Computed values

the gas-phase dissociative electron attachment e⁻ + InH2(iPr) → InH2⁻ + iPr
functional: PBE0-D3(BJ)//ωB97X-D3(BJ)
remark: not checked against measurements
thermochemical threshold energy at 0 K: 0.83 eV

the gas-phase ion-pair formation e⁻ + SnH3Br → SnH2Br⁺ + H⁻ + e⁻
functional: PBE0-D3(BJ)//ωB97X-D3(BJ)
remark: not checked against measurements
thermochemical threshold energy at 0 K: 10.15 eV